Compound & Space group & System & Method & Distance from the Li atom to its nearest neighbour, Se (charge 0) [Å] & Displacement of the Li atom from the lattice site (charge 0) [Å] \\
\hline
ordered Mg0.25Zn0.75Se & P-43m, No. 215 & Li incorporated on the Mg sublattice, an ordered alloy & DFT (r2SCAN) & 2.45 & 0.07 \\